Computed values

| crystal | symmetry | system | method | remark | result |
|---|---|---|---|---|---|
| Rb2LiRhBr6 | P-3m1 | (10-10) surface, 12.6 Å film | HSE12s+SOC | doubtful: it includes the strain energy of another functional's geometry | surface energy 0.09 J/m2 |
| Mn2 S4 V1 | C2/m, monoclinic | (001) surface, slab thickness = 10.4 Å | r2SCAN | - | magnetic moment per atom 1.57 μ_B/atom |